First-principles data

* amorphous Al2O3 on β-Ga2O3(-201), O vacancy with added 2 H (charge +2; 0.6 Å into the amorphous Al2O3 from the interface; nearest its centre are H at 0.8 Å, H at 1.5 Å and Al at 2.1 Å) in a stack: PBEsol on HSE06 geometries (remark: atoms' shifts narrowly missed their lab check; one small model of the interface; the glass has partly ordered; atoms move off their sites) defect-induced initial-state O 1s CLS of a single atom at 4.2 Å from the centre of the defect 0.41 eV